DFT results

According to r²SCAN+rVV10, Sc/W co-doped orthorhombic Pbcn Hf0.5Zr0.5O2 with 12.5% Sc and 6.25% W on the cation sites (fully relaxed, single Hf13Zr13Sc4W2O64 SQS) has an effective coordination number of Sc of 5.7, a mean bond length of Sc of 2.102 Å, an effective coordination number of Hf of 5.7, a mean bond length of Hf of 2.075 Å, an effective coordination number of Zr of 5.7 and a mean bond length of Zr of 2.091 Å.

According to r²SCAN+rVV10, Sc-doped antipolar orthorhombic Pbca HfO2 with 12.5% Sc on the cation sites and 3.12% charge-compensating O vacancies on the O sites (-2% biaxial strain relative to the polar phase's (001) plane, lowest-energy orientation for this phase, one Hf28Sc4O62 SQS cell) has an effective coordination number of Sc of 6.3, a mean bond length of Sc of 2.137 Å, an effective coordination number of Hf of 6.6, a mean bond length of Hf of 2.119 Å, an effective coordination number of O of 3.4 and a mean bond length of O of 2.121 Å.

According to r²SCAN+rVV10, tetragonal (P42/nmc) HfO2 with Sc on 6.25% of the cation sites and compensating vacancies on 1.56% of the O sites (clamped to the polar phase's (111) plane at -2% biaxial strain, in its own lowest orientation, one quasi-random Hf30Sc2O63 cell) (remark: the tetragonal cell is distorted, and is tetragonal only on average) has an effective coordination number of Sc of 6.3, a mean bond length of Sc of 2.156 Å and a mean bond length of Hf of 2.126 Å.